Computed values

Formula, Space group, observed, Theory, Result
GeSi, Pnma, -, r2SCAN+rVV10, mass density 3.95 g/cm3; decomposition energy ΔE_d (compound minus competing phases) 23 meV/atom; E_coh 4.42 eV/atom
Sr3Nb4O8Te, P21/m, -, DFT-r2SCAN, mass density 5.90 g/cm3; decomposition energy ΔE_d (compound minus competing phases) 34 meV/atom; E_coh 6.26 eV/atom
montroydite (HgO), -, density = 11.1 g/cm³ (montroydite), r2SCAN+D4, mass density 10.99 g/cm3; decomposition energy ΔE_d (compound minus competing phases) -409 meV/atom
Zr3Si2, P4/mbm, "density = 5.9 g/cm³ (tetragonal, theoretical density)", DFT-r2SCAN, mass density 5.85 g/cm3; decomposition energy ΔE_d (compound minus competing phases) -27 meV/atom; E_coh 6.20 eV/atom; DOS(E_F) 0.76 per eV per atom
NaLiTlSb, P4/nmm, -, DFT-r2SCAN, mass density 6.06 g/cm3; decomposition energy ΔE_d (compound minus competing phases) 8 meV/atom; E_coh 2.28 eV/atom
Cu5NiGa2S8, Imm2, -, DFT-r2SCAN, mass density 4.49 g/cm3; decomposition energy ΔE_d (compound minus competing phases) 11 meV/atom; E_coh 3.87 eV/atom; DOS(E_F) 0.53 per eV per atom
Li2PdH3, C2/m, -, DFT-r2SCAN, mass density 3.99 g/cm3; decomposition energy ΔE_d (compound minus competing phases) 18 meV/atom; E_coh 2.78 eV/atom; DOS(E_F) 0.06 per eV per atom
CaPdCu3Bi, R3m, -, DFT-r2SCAN, mass density 8.94 g/cm3; decomposition energy ΔE_d (compound minus competing phases) 136 meV/atom; E_coh 3.63 eV/atom; DOS(E_F) 0.048 per eV per atom
HfB2O5, P21/c, -, DFT-r2SCAN, mass density 6.85 g/cm3; decomposition energy ΔE_d (compound minus competing phases) -24 meV/atom; E_coh 7.16 eV/atom
ScRe2B4, Immm, -, DFT-r2SCAN, mass density 11.09 g/cm3; decomposition energy ΔE_d (compound minus competing phases) 85 meV/atom; E_coh 6.80 eV/atom; DOS(E_F) 0.40 per eV per atom
La2S3, Pnma, "density = 4.9 g/cm³ (α, pycnometry); La2S3 (phase not stated): cohesive energy = 6.04 eV per atom (heats of formation)", r2SCAN+rVV10, mass density 4.98 g/cm3; decomposition energy ΔE_d (compound minus competing phases) -77 meV/atom; E_coh 6.08 eV/atom
LiCu3Ti2O6, P63/mcm, -, r2SCAN+U, mass density 4.83 g/cm3; decomposition energy ΔE_d (compound minus competing phases) -11 meV/atom
ZrSn2O6, Pbcn, -, DFT-r2SCAN, mass density 6.48 g/cm3; decomposition energy ΔE_d (compound minus competing phases) 31 meV/atom; E_coh 5.71 eV/atom
MnCo2, I4/mmm, -, DFT-r2SCAN, mass density 8.13 g/cm3; decomposition energy ΔE_d (compound minus competing phases) 13 meV/atom; E_coh 4.35 eV/atom; DOS(E_F) 0.34 per eV per atom
Hf3AlB8, P6/mmm, -, DFT-r2SCAN, mass density 9.39 g/cm3; decomposition energy ΔE_d (compound minus competing phases) 50 meV/atom; E_coh 6.80 eV/atom; DOS(E_F) 0.13 per eV per atom
SbSe, P21/m, -, r2SCAN+rVV10, mass density 5.81 g/cm3; E_coh 2.97 eV/atom